Computed values

HSE predicts that a Si vacancy near the pseudomorphic Si<sub>0.5</sub>Ge<sub>0.5</sub>/Si(001) interface (distance into Si<sub>0.5</sub>Ge<sub>0.5</sub> from interface 1: 2.1 Å, first coordination shell of 2 Ge and 2 Si) (remark: one site in one model) has a net spin magnetic moment in charge state -1 of 1 μ_B, a smallest Si-Ge spacing across the vacancy for defect charge -1 of 2.80 Å and a peak single-atom spin from Hirshfeld population analysis, on Si, in the -1 charge state of 0.27 μ_B.